Computed values

Within r2SCAN meta-GGA, trigonal Sc2Mg3Cu4 [P-3m1] is found to have a ⟨V_Bader⟩(Sc) of 12.2 Å³, a ⟨V_Bader⟩(Mg) of 6.5 Å³ and a ⟨V_Bader⟩(Cu) of 26.5 Å³.

Within r2SCAN meta-GGA, ZrCo2Ga3 [P6/mmm] is found to have an elastic constant C11 of 246 GPa, an elastic constant C12 of 99.0 GPa, an elastic constant C13 of 87.4 GPa, an elastic constant C33 of 320 GPa and an elastic constant C44 of 103 GPa.

Within r2SCAN meta-GGA, cubic CaSi23 [Pm-3n] is found to have a main component Vzz of the EFG tensor at Ca of 0.00 ×10²¹ V/m².

NbPtB [Cmcm] was studied in r2SCAN meta-GGA, where its average interband contribution to Im(ε) in the 800–2500 nm range equals 35.